First-principles data

[r²SCAN] hexagonal Ta7BiO19 [#182]: energy above hull = 9 meV/atom, cohesive energy = 7.09 eV/atom, density = 8.72 g/cm³, formation energy with spin-orbit coupling = -2.919 eV/atom
[r²SCAN] Na4Zr2Si3O12 [R-3c]: electron density of states mass = 0.56 m_e, effective density of conduction states at 300 K = 1.1e+19 per cm³, distance to the next conduction band = 0.07 eV, hole mass = 2.3 m_e, hole density of states mass = 2.5 m_e, effective density of valence states at 300 K = 9.9e+19 per cm³
[r²SCAN] RbLiLu2O4 [Cmcm]: hole mass (along c) = 1.8 m_e, hole mass (along a) = 3.1 m_e
[r2SCAN+rVV10] monoclinic Fr2SiS3 [#12]: nearest neighbours (Si–S) = 2.07 Å, nearest neighbours (Fr–S) = 3.51 Å
[r²SCAN] hexagonal Ni4YB [#191]: permittivity at 633 nm (ε1) = -6.8, permittivity at 633 nm (ε2) = 26
[r²SCAN] rhombohedral Al2AuBa [#166]: net spin moment (with spin-orbit coupling) = 0.85 μB per formula unit
[r²SCAN] trigonal KAlW2O8 (potassium aluminum double tungstate) [#164]: nearest neighbours (W–O) = 1.74 Å, nearest neighbours (Al–O) = 1.88 Å, nearest neighbours (K–O) = 2.83 Å
[r²SCAN] rhombohedral VMn3S6 [#146]: bulk modulus = 90 GPa
[r2SCAN+U] triclinic VTi2ScO6 [#1]: elastic constant (C24) = 2.5 GPa, elastic constant (C25) = -4.4 GPa, elastic constant (C26) = -3.5 GPa, elastic constant (C34) = 5.3 GPa, elastic constant (C35) = 7.2 GPa, elastic constant (C36) = 1.2 GPa
[r²SCAN] tetragonal Zn2BaGeSi [#107]: unscreened plasma energy of free electrons = 3.63 eV, least unscreened plasma energy over polarisations = 2.88 eV, lowest plasmon = 12.85 eV, sunlight absorbed by an opaque piece = 48 %, daylight through a 10 nm film = 20 %, width of hyperbolic range = 0.00 eV
[HSE] monoclinic Na2BrO6Cl [#4]: theoretical band gap = 6.53 eV
[r²SCAN] orthorhombic Co5Ca2Ge4 [#69]: mean Bader basin volume (Ca) = 13.6 Å³, mean Bader basin volume (Co) = 15.3 Å³, mean Bader basin volume (Ge) = 18.1 Å³
[r²SCAN] monoclinic Al3Au3Y [#11]: plasma frequency = 4.30 eV, rms Fermi velocity = 6.16 ×10⁵ m/s, resistivity times mean free path = 17.8 ×10⁻¹⁶ Ω m², lowest plasma frequency = 2.94 eV, highest plasma frequency = 5.95 eV, resistivity times mean free path along best axis = 9.39 ×10⁻¹⁶ Ω m²
[r2SCAN+U] triclinic V7TiO12 [#1]: distance to the next valence band of its spin = 0.39 eV
[r²SCAN] tetragonal Pt3LaAs [#129]: plasma frequency = 3.70 eV, rms Fermi velocity = 5.28 ×10⁵ m/s, resistivity times mean free path = 19.7 ×10⁻¹⁶ Ω m², lowest plasma frequency = 3.52 eV, highest plasma frequency = 3.79 eV, resistivity times mean free path along best axis = 18.7 ×10⁻¹⁶ Ω m²
[r2SCAN+rVV10] Ba2MgSb2 [Ibam]: bulk over shear modulus = 2.02, longitudinal sound speed = 3.46 km/s, transverse sound speed = 1.89 km/s, mean sound speed = 2.11 km/s, Debye temperature = 188 K, minimum lattice thermal conductivity = 0.36 W/(m K)
[r²SCAN] hexagonal Bi2AgTi6 [#189]: plasma frequency = 2.37 eV, rms Fermi velocity = 2.34 ×10⁵ m/s, resistivity times mean free path = 21.2 ×10⁻¹⁶ Ω m², lowest plasma frequency = 1.03 eV, highest plasma frequency = 3.83 eV, resistivity times mean free path along best axis = 8.28 ×10⁻¹⁶ Ω m²
[r²SCAN] Cr2Pt9Sb [P4/mmm]: mean Bader charge (Cr) = 1.19 e, mean Bader charge (Pt) = -0.38 e, mean Bader charge (Sb) = 1.04 e
[r²SCAN] tetragonal SnGaAu5 [#123]: interband ε2 (0.5 eV) = 117, interband ε2 (0.75 eV) = 67, interband ε2 (1 eV) = 41, interband ε2 (1.25 eV) = 31, interband ε2 (1.5 eV) = 23, interband ε2 (2 eV) = 10
[r2SCAN+rVV10 shifted to the HSE06 gap] triclinic Sn5Tl4S12 [#2]: theoretical onset above band gap = 0.30 eV, onset of direct absorption at 10 per μm = 2.91 eV, direct absorption at 589 nm = 0.00 per μm, efficiency of an ideal solar cell 0.5 μm thick by direct absorption = 13.4 %
[r²SCAN] hexagonal Ga3V2Zr3 [#193]: largest spin moment within a sphere = 1.68 μB, best other order less best altermagnet = -33 meV per magnetic atom
[r²SCAN] Y10In3Bi3 [P-62m]: plasma frequency = 1.40 eV, rms Fermi velocity = 2.36 ×10⁵ m/s, resistivity times mean free path = 63.0 ×10⁻¹⁶ Ω m², lowest plasma frequency = 1.12 eV, highest plasma frequency = 1.53 eV, resistivity times mean free path along best axis = 55.8 ×10⁻¹⁶ Ω m²
[r²SCAN] NaCrNpO6 [C2/c]: electron density of states mass = 16 m_e, effective density of conduction states at 300 K = 1.6e+21 per cm³, distance to the next conduction band of its spin = 0.00 eV, distance to the conduction bottom of the other spin = 0.15 eV, hole mass = 5.0 m_e, hole density of states mass = 3.7 m_e
[r²SCAN] tetragonal InIr2NiB [#123]: mean interband ε2 from 800 to 2500 nm = 35
[r2SCAN+rVV10] monoclinic AlTl4F7 [#12]: electrons per atom (filled shells, F 2p) = 5.6, band centre from the valence band top (filled shells, F 2p) = -3.36 eV
[r²SCAN] monoclinic Rh2GeSb [#11]: electrons per atom (filled shells, Rh 4d) = 8.4, band centre from the Fermi level (filled shells, Rh 4d) = -2.86 eV, electrons per atom (filled shells, Ge 4s) = 1.4, band centre from the Fermi level (filled shells, Ge 4s) = -9.04 eV, electrons per atom (filled shells, Ge 4p) = 2.6, band centre from the Fermi level (filled shells, Ge 4p) = -3.70 eV
[r2SCAN+rVV10] rhombohedral Y3TmLi4Te8 [#166]: electron density of states mass = 0.88 m_e, effective density of conduction states at 300 K = 2.1e+19 per cm³, distance to the next conduction band = 0.01 eV, hole mass = 0.58 m_e, hole density of states mass = 1.7 m_e, effective density of valence states at 300 K = 5.7e+19 per cm³
[r²SCAN] tetragonal Al4Au3La [#123]: colour CIELAB (L*) = 74, colour CIELAB (a*) = 4, colour CIELAB (b*) = 2, colour CIELAB (C*) = 5
[r²SCAN] tetragonal Ga4PdRh3La2 [#115]: mean Bader charge (La) = 1.60 e, mean Bader charge (Rh) = -1.06 e, mean Bader charge (Pd) = -0.74 e, mean Bader charge (Ga) = 0.18 e
[r2SCAN+rVV10 shifted to the HSE06 gap] monoclinic Rb5CsBr6 [#12]: onset of direct absorption at 1 per μm = 5.53 eV, theoretical onset above band gap = 0.02 eV, onset of direct absorption at 10 per μm = 6.33 eV, direct absorption at 589 nm = 0.00 per μm, efficiency of an ideal solar cell 0.5 μm thick by direct absorption = 0.0 %
[r²SCAN] tetragonal ZnFeMn6N2 [#123] (remark: metallic, and in good metals electrons carry most of the heat): bulk over shear modulus = 1.47, longitudinal sound speed = 6.03 km/s, transverse sound speed = 3.60 km/s, mean sound speed = 3.99 km/s, Debye temperature = 516 K, minimum lattice thermal conductivity = 1.4 W/(m K)
[r²SCAN] tetragonal AgPdNb3 [#107]: colour CIELAB (L*) = 81, colour CIELAB (a*) = -1, colour CIELAB (b*) = 1, colour CIELAB (C*) = 1